Calculated properties

crystal  symmetry  functional  result
tetragonal KTiO2  No. 82  r2SCAN+U  volume 16 Å³ per atom
cubic Ba2Cr2N5  No. 199  r2SCAN meta-GGA  largest atomic moment 0.40 μB; magnetisation 0.08 T; size of the spin polarisation at Fermi level 100 %; lead of parallel spins over the best other order 28 meV per magnetic atom